{"compound": "a free-standing (101) film of 8 cation layers cut from polar orthorhombic (Pca21) Hf0.5Zr0.5O2", "system": "polar axis c, Hf and Zr in alternate planes, with 2 × (O replaced by 2 F) on each face per 37 Å² cell", "method": "r2SCAN+rVV10", "remark": "the same calculation in HSE06 missed its lab check; it may have no barrier to the lower form; only metastable; the k-mesh can miss a band edge", "ionisation energy (from the bulk band edge, polarization's positive face) [eV]": 7.95, "ionisation energy (from the bulk band edge, polarization's negative face) [eV]": 9.76}
{"compound": "a free-standing (011) film of 4 cation layers cut from polar orthorhombic (Pca21) HfO2", "system": "polar axis c, bare", "method": "one-shot HSE06 on r2SCAN+rVV10 orbitals and geometries", "remark": "not checked against measurements; it may have no barrier to the lower form; only metastable; the k-mesh can miss a band edge", "ionisation energy (polarization's positive face) [eV]": 6.51, "ionisation energy (polarization's negative face) [eV]": 7.19, "electron affinity (polarization's positive face) [eV]": 1.51, "electron affinity (polarization's negative face) [eV]": 2.19, "calculated band gap (counting any surface states) [eV]": 5.01}